Simulation summary

| Crystal | System | Functional | Remark | Result |
|---|---|---|---|---|
| elementary step Cu(P(CH₃)₃)* → Cu* + P(CH₃)₃* on θ-CuAl₂(101) with Al/Cu termination | - | RPBE//rev-vdW-DF2 | - | activation barrier from the adsorbed reactant 0.77 eV |
| decomposition of the ZnI adsorbate to Zn and I adatoms on molybdenum (110) | - | rev-vdW-DF2 | this method missed its lab check; a bond is so stretched that an adsorbate may be little more than its pieces | activation barrier from the adsorbed reactant 0.00 eV |
| CH₂C(CH)CH₂* dissociation to CH₂CCH* + CH₂* on Ni₂Al₃(101̄1)-Al | - | r2SCAN+rVV10//rev-vdW-DF2 | the same calculation in rev-vdW-DF2 missed its lab check | activation barrier from the adsorbed reactant 1.72 eV |
| dissociation of adsorbed SiF₃ into adsorbed SiF₂ and F on the Si/Ti-terminated Ti₅Si₃(0001) surface | - | optB88-vdW//rev-vdW-DF2 | the same calculation in rev-vdW-DF2 missed its lab check; the program warned about an electronic state | activation barrier from the adsorbed reactant 0.95 eV |
| N2H4(a) → NH2NH(a) + H(a) on the Ir(100) facet | - | r2SCAN+rVV10//rev-vdW-DF2 | the same calculation in rev-vdW-DF2 missed its lab check | activation barrier from the adsorbed reactant 0.71 eV; energy of the transition state relative to the gas-phase reactant -1.51 eV |
| Zn(hfac)* → Zn* + hfac* over Cu(111), hfac being hexafluoroacetylacetonate | hfac: hexafluoroacetylacetonate | RPBE//rev-vdW-DF2 | only an estimate, as no saddle converged | activation barrier from the adsorbed reactant 2.58 eV |
| the reaction Hf(NH)Cl2* → HfCl2* + NH* on Hf/N-terminated HfN(100) | - | optB88-vdW//rev-vdW-DF2 | the same calculation in rev-vdW-DF2 missed its lab check | activation barrier from the adsorbed reactant 1.94 eV |
| the reaction Ta(CH3O)5(NH)* → Ta(CH3OH)(CH3O)4N* on N-terminated ε-TaN(10-11) | - | RPBE//rev-vdW-DF2 | - | activation barrier from the adsorbed reactant 1.10 eV |
| C54-TiSi₂(111) surface step SiHCl₃(a) → SiCl₃(a) + H(a) (Si-terminated, 8.8 CH₃/nm² preadsorbed) | in-plane cell area 1.36 nm² | rev-vdW-DF2 | this method missed its lab check on clean surfaces' barriers; the surface itself rearranges; the barrier may be too high, as the path starts above the reactants' lowest state; the layer rearranges into a higher form than its reference, and a lower one may exist; may include a further rebuilding of the surface; a lower path, on which other bonds change too, may exist; the barrier may be too low, as DFT didn't follow the whole path | activation barrier from the adsorbed reactant 1.58 eV |
| the reaction (EtCp)* → cyclo[C(CHCH3)CHCHCHCH]* + H* on Ni/Si-terminated NiSi(010) (axes b < a < c) | - | RPBE//rev-vdW-DF2 | - | activation barrier from the adsorbed reactant 0.80 eV |
| the reaction AlH(CH3)2* → Al(CH3)2* + H* on Al-terminated RuAl(100) precovered with 14.9 Al per nm² | 1.07 nm² cell | RPBE//rev-vdW-DF2 | the barrier may be too high, as the path starts above the reactants' lowest state; the layer is metastable | activation barrier from the adsorbed reactant 0.56 eV; reverse activation barrier from the separately adsorbed products 0.46 eV; energy of the transition state relative to the gas-phase reactant -0.38 eV; energy of the transition state less that on the clean surface, both relative to the gas -0.09 eV |
| SiCl₂CH₃* → CH₃* + SiCl₂* on the Mo/Si-terminated tetragonal MoSi₂(110) surface | - | RPBE//rev-vdW-DF2 | - | activation barrier from the adsorbed reactant 1.28 eV |
| decomposition of adsorbed Si₂H₆ to adsorbed SiH₃SiH₂ and adsorbed H on silicon-terminated NbSi₂(101̄2) with 13.7 preadsorbed silicon atoms per square nanometer | in-plane cell area 1.53 nm² | r2SCAN+rVV10//rev-vdW-DF2 | the same calculation in rev-vdW-DF2 missed its lab check on clean surfaces' barriers; the layer has a lower arrangement that the search missed | activation barrier from the adsorbed reactant 0.56 eV; reverse activation barrier from the separately adsorbed products 1.68 eV; energy of the transition state relative to the gas-phase reactant 0.14 eV |
| reaction Rh(CH2CHCHCH2)(Cp)* → Rh(CH2CHCCH2)(Cp)* + H* on Rh(211) precovered with 7.9 O per nm² | in-plane cell area 1.78 nm² | rev-vdW-DF2 | this method missed its lab check on clean surfaces' barriers; the surface itself rearranges; the layer rearranges into a higher form than its reference, and a lower one may exist | activation barrier from the adsorbed reactant 1.07 eV; energy of the transition state relative to the gas-phase reactant -0.87 eV; energy of the transition state less that on the clean surface, both relative to the gas 2.00 eV |
| reaction Pt(CH2CHCH2)2* → Pt(CH2CHCH2)* + CH2CHCH2* on Si-terminated PtSi(011) (axes b < a < c) precovered with 5.7 Cl per nm² | in-plane cell area 1.58 nm² | rev-vdW-DF2 | this method missed its lab check on clean surfaces' barriers; the saddle is mainly another motion than the bond's breaking | activation barrier from the adsorbed reactant 0.42 eV; energy of the transition state relative to the gas-phase reactant -0.24 eV; energy of the transition state less that on the clean surface, both relative to the gas 3.08 eV |
| the reaction CoCp2* → Co(Cp)* + (Cp)* on Co/Si-terminated CoSi(100) precovered with 1.9 (Cp) per nm² | 1.56 nm² cell | rev-vdW-DF2 | this method missed its lab check on clean surfaces' barriers; a lower path may have been missed; DFT didn't follow the whole path | activation barrier from the adsorbed reactant 1.74 eV; energy of the transition state relative to the gas-phase reactant 0.34 eV |
| HCl* → Cl* + H* on Si-terminated CoSi₂(111) with 5.4 N/nm² precoverage | in-plane cell area 1.12 nm² | RPBE//rev-vdW-DF2 | the surface itself rearranges; the layer rearranges into a lower form than its reference; an adsorbed state may be short-lived; only a state on top of the layer, and a chemisorbed one may have been missed; counts from the reactant's rearranged layer; may include a further rebuilding of the surface; the layer is metastable | activation barrier from the adsorbed reactant 0.34 eV |
| dissociation of adsorbed SiH₂I₂ into adsorbed SiH₂I and adsorbed I on the Si-terminated (101̄2) surface of TaSi₂ precovered with 6.5 I per nm² | in-plane cell area 1.53 nm² | optB88-vdW//rev-vdW-DF2 | the same calculation in rev-vdW-DF2 missed its lab check on clean surfaces' barriers; the surface itself rearranges; an adsorbed state may be short-lived; it may split as it lands; the barrier may be far too high, as the path may not begin at the reactant's lowest pose; the layer rearranges into a higher form than its reference, and a lower one may exist; the search may have missed a lower arrangement of the layer | activation barrier from the adsorbed reactant 2.41 eV |
| AlH(CH₃)₂* dissociation to AlH(CH₃)* and CH₃* on Al–Co-terminated CoAl(110) with an adlayer of 14.3 Al atoms nm⁻² | in-plane cell area 0.91 nm² | rev-vdW-DF2 | this method missed its lab check on clean surfaces' barriers; it may split as it lands | activation barrier from the adsorbed reactant 0.12 eV |
| reaction RuCl2(CO)3* → RuCl2(CO)2* + CO* on Ru/Si-terminated CsCl-type RuSi(110) precovered with 3.1 N(CH3)2 per nm² | in-plane cell area 0.97 nm² | r2SCAN+rVV10//rev-vdW-DF2 | the same calculation in rev-vdW-DF2 missed its lab check on clean surfaces' barriers; the surface itself rearranges; the layer rearranges into a higher form than its reference, and a lower one may exist; further bonds break past the saddle | activation barrier from the adsorbed reactant 0.73 eV; energy of the transition state relative to the gas-phase reactant -2.75 eV; energy of the transition state less that on the clean surface, both relative to the gas 0.15 eV |
| CH₃OH* → CH₃O* + H* on Ru(101̄5) precovered with 0.6 cymene nm⁻² | 1.69 nm² cell, cymene: p-cymene | RPBE//rev-vdW-DF2 | the search may have missed a lower arrangement of the layer | activation barrier from the adsorbed reactant 0.76 eV; reverse activation barrier from the separately adsorbed products 1.61 eV |
| reaction Si3H8* → SiH3SiH2SiH2* + H* on Si-terminated IrSi(011) (axes b < a < c) precovered with 2.5 CH2CHCH2 per nm² | in-plane cell area 1.57 nm² | r2SCAN+rVV10//rev-vdW-DF2 | the same calculation in rev-vdW-DF2 missed its lab check on clean surfaces' barriers; it may split as it lands; the saddle has no imaginary mode on a rigid slab; the layer rearranges into a higher form than its reference, and a lower one may exist; the saddle is mainly another motion than the bond's breaking | activation barrier from the adsorbed reactant 0.66 eV |
| reaction ZrI₃* → ZrI₂* + I* on Al-terminated D023-ZrAl₃(110) | - | rev-vdW-DF2 | this method missed its lab check | activation barrier from the adsorbed reactant 0.20 eV |
| reaction OH* → H* + O* on Al/Rh-terminated RhAl(110) precovered with 5.9 Al(CH3) per nm² | in-plane cell area 1.01 nm² | r2SCAN+rVV10//rev-vdW-DF2 | the same calculation in rev-vdW-DF2 missed its lab check on clean surfaces' barriers; the surface itself rearranges; the layer rearranges into a higher form than its reference, and a lower one may exist; only an estimate, as no saddle converged | activation barrier from the adsorbed reactant 1.60 eV |
| surface reaction CH₂NCH* → CH₂NC* + H* over η2-CuAl(001) (Al/Cu termination, b < c < a setting) | - | rev-vdW-DF2 | this method missed its lab check | activation barrier from the adsorbed reactant 1.53 eV |
| the reaction HCO* → CH* + O* on Si-terminated Mo3Si(110) precovered with 17.7 Si per nm² | 1.35 nm² cell | r2SCAN+rVV10//rev-vdW-DF2 | the same calculation in rev-vdW-DF2 missed its lab check on clean surfaces' barriers; the surface itself rearranges; the search may have missed a lower arrangement of the layer | activation barrier from the adsorbed reactant 0.47 eV; energy of the transition state less that on the clean surface, both relative to the gas -0.35 eV |
| reaction SiH3N(CH3)2* → N(CH3)2* + SiH3* on Si-terminated MnP-type RhSi(011) (axes b < a < c) precovered with 3.8 CH2CHCH2 per nm² | in-plane cell area 1.58 nm² | RPBE//rev-vdW-DF2 | the layer rearranges into a higher form than its reference, and a lower one may exist; an adsorbed state may be short-lived; it may split as it lands; the layer has a lower arrangement that the search missed; only an estimate, as no saddle converged; the reactant is unbound in this method, so this means little | activation barrier from the adsorbed reactant 0.41 eV |
| the reaction cyclo[C(CH3)(SiI)CHCHCHCH]* → (MeCp)* + SiI* on Si-terminated HfSi(210) (axes b < c < a) | - | optB88-vdW//rev-vdW-DF2 | the same calculation in rev-vdW-DF2 missed its lab check | activation barrier from the adsorbed reactant 0.55 eV |
| reaction Si2Cl6* → 2 SiCl3* on Ni-terminated δ-Ni2Si(100) (axes b < a < c) precovered with 22.9 Ni per nm² | in-plane cell area 1.05 nm² | RPBE//rev-vdW-DF2 | the path may rise further; only an estimate, as no saddle converged; further bonds break past the saddle; the reactant is unbound in this method, so this means little | activation barrier from the adsorbed reactant 0.14 eV |
| Si(CH₃)₃(OC(CH₃)(CHC(CH₃)(O)))* → acac* + Si(CH₃)₃* on Pt(111) | acac: acetylacetonate | r2SCAN+rVV10//rev-vdW-DF2 | the same calculation in rev-vdW-DF2 missed its lab check | activation barrier from the adsorbed reactant 1.22 eV; energy of the transition state relative to the gas-phase reactant -1.10 eV |